Simulation summary

Compound & Case & Functional & Bond length from W to the ligand's carboxyl O [Å] & Bond length from W to oxo [Å] & Shortest bond length from W to hydroxide [Å] & Longest bond length from W to hydroxide [Å] & Bond length from W to water [Å] \\
\hline
WO$_2$(C$_2$H$_3$O$_2$)(OH)$_2$(H$_2$O)⁻ (aq) & distorted octahedral, singlet, ligand bound by 1 carboxyl O; ligand, in any protonation state: acetate & B3LYP-D4/C-PCM with no outer waters & 2.221 & 1.745 & 1.953 & 1.960 & 2.355 \\